Simulation summary

Li₂BaAs₂ (I4/mmm) by r2SCAN+rVV10 → E_f -1.04 eV per atom